rev-vdW-DF2 run on HfIr2Cu (space group P4/mmm) finished: density of states within about 0.2 eV of the Fermi level = 0.823 states/eV per atom, mean Fermi velocity = 3.058 10⁵ m/s
AM05 run on TaNi (space group P4/mmm), lattice parameters set to TaPd values finished: density of states within about 0.2 eV of the Fermi level = 0.983 states/eV per atom, mean Fermi velocity = 4.130 10⁵ m/s, largest spin moment on one atom = 0.000 μB
HISS run on Ni2AuSi (space group P4/mmm) finished: density of states within about 0.2 eV of the Fermi level = 0.299 states/eV per atom, mean Fermi velocity = 6.920 10⁵ m/s
DFT-PBEsol run on NbSi (space group Cmcm), lattice parameters set to ZrSi values finished: density of states within about 0.2 eV of the Fermi level = 0.644 states/eV per atom, mean Fermi velocity = 4.553 10⁵ m/s